When antifluorite Na2Se (Fm-3m) is calculated with r2SCAN and r2SCAN+rVV10, the electronic permittivity is 3.52, the ionic permittivity is 2.81, the refractive index is 1.88, the birefringence is 0.000, the reflectance below the gap is 0.093 and the electronic polarisability is 8.39 Å³ per formula unit.